Crystal	Symmetry	System	Method	Remark	Heat of formation [eV atom⁻¹]
Hf3ZrPd4Ge4	Pm	-	PBEsol	-	-0.9
Ag₄CuNiAl₂Te₈	C2	-	SOGGA	doubtful: it includes the strain energy of another functional's geometry	-0.1
Ag₂CdSnTe₂SSe	P1	-	PBEsol	-	-0.2
TaNb5Cd4	Cmmm	-	PBEsol	-	0.1
GaSnTe	R3̄m	two-dimensional structure, 1L	vdW-DF-cx	doubtful: it includes the strain energy of another functional's geometry	-0.1
SrAgCrTe₃	P2₁/m	-	BEEF-vdW	doubtful: it includes the strain energy of another functional's geometry	-0.6
MgZnAl	P6̄2m	-	PET-OMAD-S (machine-learned potential)	-	-0.1
HgZn₃SeTe₃	R3m	-	PET-OMat-S (machine-learned potential)	-	-0.4
Ni₂SnS₄	Fd3̄m	-	LDA	-	-0.5
Pt₄In	I4/m	-	PET-OMAD-S (machine-learned potential)	-	-0.2
ScPdGa	P6̄m2	-	r2SCAN-L	doubtful: it includes the strain energy of another functional's geometry	-0.8
GeSeTe	P2₁/m	-	optPBE-vdW	doubtful: it includes the strain energy of another functional's geometry	-0.1